## tetragonal TlAgZn2S4 (space group I-42m)
DFT-r2SCAN results
E_f: -0.6 eV per atom

## η-carbide-type Zr4Pd2O, (3 1 1) surface plane
DFT-PBEsol results
E_surf: 1.9 J/m²

## cubic Nd6DySe8 (space group Fm-3m)
r²SCAN+rVV10 results
bulk modulus B0: 70 GPa

## orthorhombic Sc4Sb3Se (space group Cmmm)
DFT-PBEsol results
Wulff-averaged surface energy: 0.578 J/m²
flatness of the equilibrium crystal habit: 1
elongation of the Wulff shape: 1.08
equilibrium crystal shape (ECS) sphericity Ψ: 0.81
formation energy ΔEf for a 5 nm crystallite: -1.036 eV per atom

## HfNb3C4 (space group R-3m), (01-18) surface
DFT-r2SCAN results
r2SCAN E_ads(NH3, molecular): -0.95 eV

## Bi2AsS2 (space group C2/m), (001) surface
band alignment in G0W0 (on r²SCAN's bands) results
ionization energy (G0W0): 5.59 eV
E_vac − E_CBM (G_0W_0): 4.83 eV

## monoclinic Cd2Sn2Sb3N (space group C2)
r²SCAN+rVV10 results
bulk modulus B0: 55 GPa

## Sr2GeS4 (space group P21/m)
DFT-HSE06 results
calculated direct gap Eg^dir: 3.50 eV
calculated band-gap energy (incl. SOC): 3.44 eV

## monoclinic KGa(SO4)2 (potassium gallium sulfate) (space group C2/m)
DFT-r2SCAN results
E_f: -1.8 eV per atom

## monoclinic Gd2W2O9 (space group P21/c)
r²SCAN+U results
remark: the magnetic order is undecided
largest local moment: 6.87 Bohr magnetons
magnetization: 0.00 T
energy of the lowest non-ferromagnetic order relative to the ferromagnetic state: -1 meV per magnetic atom

## hexagonal BaSb2O(BO3)2 (space group P63/m)
r²SCAN+rVV10 results
E_f: -2.3 eV per atom

## Cs6Mn3Cl14 (space group P3)
r²SCAN+U+rVV10 results
volume per atom: 35 Å3/atom